{"formula": "amorphous In-Ga-Zn oxide (In:Ga:Zn = 5:1:3)", "case": "O atom (neighbours Ga at 1.89 Å (which has 4 O), Zn at 2.02 Å (4 O), In at 2.24 Å (6 O), In at 2.42 Å (5 O); 2.7 Å from the defect) at an O vacancy (charge 0; the missing O was bonded to 4 In; nearest metals In at 1.7 Å, In at 1.9 Å, In at 2.1 Å, In at 2.6 Å and Zn at 3.2 Å)", "xc": "HSE06 on r2SCAN geometries", "remark": "such values missed their lab check; a learned potential made the glass; it may ionize in a larger cell", "electric quadrupole coupling constant C_Q of the O-17 nucleus [MHz]": 1.91, "η (EFG)": 0.44}
{"formula": "low-density amorphous InGaZnO4 (5.24 g/cm³)", "case": "O atom (bonded to 1 In, 1 Ga and 1 Zn; 2.59 Å from the defect) at interstitial H (charge -1; as H on metal; nearest metals In at 1.9 Å, In at 2.1 Å, Ga at 3.1 Å, Ga at 3.1 Å and Zn at 3.4 Å)", "xc": "LAK on r2SCAN geometries", "remark": "such values missed their lab check; a learned potential made the glass; usually not the lowest form at this charge", "electric quadrupole coupling constant C_Q of the O-17 nucleus [MHz]": 4.95}
{"formula": "amorphous InGaZnO_x (In/Ga/Zn molar ratio 2/1/1)", "case": "O atom (bonded to 4 In; 3.42 Å from the defect) at an O vacancy (charge 0; the missing O was bonded to 3 In and 1 Ga; nearest metals In at 1.8 Å, Ga at 1.9 Å, In at 2.6 Å, In at 3.4 Å and In at 3.6 Å)", "xc": "r²SCAN", "remark": "such values missed their lab check; a learned potential made the glass", "electric quadrupole coupling constant C_Q of the O-17 nucleus [MHz]": 3.51, "η (EFG)": 0.07}
{"formula": "amorphous In-Zn mixed oxide with a molar In-to-Zn ratio of 1:1", "case": "O atom (bonded to 1 In and 3 Zn; 2.67 Å from the defect) at interstitial H (charge -1; as H on metal; nearest metals Zn at 1.7 Å, In at 1.8 Å, Zn at 2.7 Å, Zn at 2.8 Å and Zn at 2.8 Å)", "xc": "LAK on r2SCAN geometries", "remark": "such values missed their lab check; a learned potential made the glass; usually not the lowest form at this charge", "electric quadrupole coupling constant C_Q of the O-17 nucleus [MHz]": 2.40}
{"formula": "amorphous InGaZnO_x (In/Ga/Zn molar ratio 2/1/2)", "case": "O atom (bonded to 2 In, 1 Ga and 1 Zn; 3.22 Å from the defect) at an O vacancy holding one H (charge -1; as H on metal; the missing O was bonded to 3 In and 1 Ga; nearest metals Ga at 1.6 Å, In at 2.2 Å, In at 2.4 Å, In at 2.5 Å and Ga at 3.4 Å)", "xc": "r²SCAN", "remark": "such values missed their lab check; a learned potential made the glass; the structure isn't a minimum in HSE06; it may ionize in a larger cell; metals trap two of the electrons, and in HSE06 such forms are almost never as stable as charge +1", "electric quadrupole coupling constant C_Q of the O-17 nucleus [MHz]": 2.21, "η (EFG)": 0.30}
{"formula": "amorphous In-Ga-Zn oxide (In:Ga:Zn = 1:1:2)", "case": "O atom (bonded to 2 In, 1 Ga and 1 Zn at 1.85 to 2.30 Å), defect-free, quenched sample 2", "xc": "r2SCAN with semicore states", "remark": "such values missed their lab check; a learned potential made the glass", "electric quadrupole coupling constant C_Q of the O-17 nucleus [MHz]": -2.53}
{"formula": "non-crystalline Ga2O3", "case": "O atom (bonded to 3 Ga at 1.81 to 2.05 Å), defect-free, quenched sample 1", "xc": "HSE06 on r2SCAN geometries", "remark": "such values missed their lab check; a learned potential made the glass", "electric quadrupole coupling constant C_Q of the O-17 nucleus [MHz]": 5.36}
{"formula": "non-crystalline In2O3", "case": "O atom (bonded to 4 In; to 3 In without the defect; 3.51 Å from the defect) at interstitial H (charge -1; as a hydroxyl; nearest metals In at 2.7 Å, In at 2.9 Å, In at 2.9 Å, In at 3.0 Å and In at 3.2 Å)", "xc": "HSE06 on r2SCAN geometries", "remark": "such values missed their lab check; a learned potential made the glass; the structure isn't a minimum in HSE06; it may ionize in a larger cell; metals trap two of the electrons, and in HSE06 such forms are almost never as stable as charge +1; includes a lasting rearrangement of the glass", "electric quadrupole coupling constant C_Q of the O-17 nucleus [MHz]": -3.30}
{"formula": "amorphous InGaZnO_x (In/Ga/Zn molar ratio 4/2/3)", "case": "O atom (bonded to 1 In and 2 Ga; 3.73 Å from the defect) at an O vacancy holding one H (charge -1; as H on metal; the missing O was bonded to 2 In and 2 Ga; nearest metals In at 1.5 Å, Zn at 1.7 Å, In at 2.3 Å, Ga at 2.8 Å and Ga at 3.7 Å)", "xc": "r²SCAN", "remark": "such values missed their lab check; a learned potential made the glass; metals trap two of the electrons, and in HSE06 such forms are almost never as stable as charge +1; the sign means little, as η is near 1", "electric quadrupole coupling constant C_Q of the O-17 nucleus [MHz]": 3.19, "η (EFG)": 0.90}
{"formula": "amorphous In-Ga-Zn oxide (In:Ga:Zn = 3:1:2)", "case": "O atom (bonded to 2 In and 2 Zn; 3.24 Å from the defect) at an O vacancy (charge +2; the missing O was bonded to 3 In and 1 Ga; nearest metals Ga at 2.2 Å, In at 2.3 Å, In at 2.4 Å, In at 2.5 Å and Zn at 3.2 Å)", "xc": "r²SCAN", "remark": "such values missed their lab check; a learned potential made the glass", "electric quadrupole coupling constant C_Q of the O-17 nucleus [MHz]": 2.19, "η (EFG)": 0.82}
{"formula": "amorphous InGaZnO_x (In/Ga/Zn molar ratio 10/1/1)", "case": "O atom (neighbours In at 2.11 Å (which has 5 O), In at 2.23 Å (4 O), In at 2.25 Å (5 O), In at 2.34 Å (5 O); 2.09 Å from the defect) at an O vacancy (charge +2; the missing O was bonded to 4 In; nearest metals In at 2.1 Å, In at 2.3 Å, In at 2.7 Å, In at 2.9 Å and In at 3.2 Å)", "xc": "LAK on r2SCAN geometries", "remark": "such values missed their lab check; a learned potential made the glass", "electric quadrupole coupling constant C_Q of the O-17 nucleus [MHz]": -2.50, "η (EFG)": 0.48}
{"formula": "amorphous In-Ga-Zn oxide (In:Ga:Zn = 2:2:1)", "case": "O atom (bonded to 2 In and 1 Ga; 3.05 Å from the defect) at interstitial H (charge -1; as a hydroxyl; nearest metals Ga at 2.3 Å, In at 2.4 Å, In at 2.4 Å, Zn at 2.5 Å and Ga at 2.5 Å)", "xc": "LAK on r2SCAN geometries", "remark": "such values missed their lab check; a learned potential made the glass; it may ionize in a larger cell; metals trap two of the electrons, and in HSE06 such forms are almost never as stable as charge +1", "electric quadrupole coupling constant C_Q of the O-17 nucleus [MHz]": 3.19}